First-principles data

Crystal, Space group, Method, Highest lattice vibrational frequency [cm^-1], Highest zone-centre LO frequency [cm^-1], Phonon band center [cm^-1], Θ_D from the first moment of the phonon DOS [K], Maximum phonon gap [cm^-1], Phonon zero-point energy E_ZP [meV/atom]
Hg2Mn3O8, "C2/m, #12", r2SCAN+U, 697, 676, 368, 707, 0, 68.5